First-principles data

BaSr2S3 (C2/m) | MACE-MPA-0 (machine-learned potential) | modulus of rigidity (Hill average) 29.30 GPa | VRH Young's modulus 72.25 GPa | max. Γ phonon freq. (computed cell) 226.1 cm^-1 | ΔE vs. Immm order -3.497 meV per atom | polycrystalline Poisson's ratio ν (Hill average) 0.233 | longitudinal acoustic velocity (polycrystalline average) 4.715 km/s
Cs3TlF4 (R3m) | AM05 | hole effective mass (harmonic mean over directions) 1.242 m₀
AgAuIn4 (Pmma) | r²SCAN | atomic volume 23.0 A^3/atom
A-type Y2O3 | GW (G₀W₀@HSE06) | computed bandgap energy 6.48 eV; vs measured: Y2O3 (Ia-3): band gap 5.8 eV